First-principles data

compound & space group & system & method & remark & b(⁹¹Zr) (axial hf coupling, A∥ = a + 2b) [MHz] \\
\hline
HfZrO4 & Pc & Al on Hf's site next to F on O's site, polar orthorhombic phase, Hf and Zr in alternate (001) planes, charge +1, spin 1/2, on the O site with 2 Hf and 1 Zr at a mean 2.11 Å, about C1 symmetry, nucleus: Zr with 7 O at 2.02 to 2.43 Å, 2.43 Å from the atom with the most spin & r2SCAN on HSE06 geometries & a lower, rearranged state exists; the isotropic part lacks core polarization; in a test radical the isotropic part was over 25% off the all-electron value & 0.46 \\
baddeleyite (ZrO$_{2}$) & - & La replacing Zr adjacent to the H interstitial, charge -1, spin 1/2, about C1 symmetry, nucleus: Zr with 7 O at 2.04 to 2.26 Å, 3.34 Å from the atom with the most spin & r2SCAN on HSE06 geometries & hardly checked against measurements for such a metal; this charge is never the stable one; the orbital term is left out, and may be large; the isotropic part lacks core polarization; in a test radical the isotropic part was over 25% off the all-electron value & -1.60 \\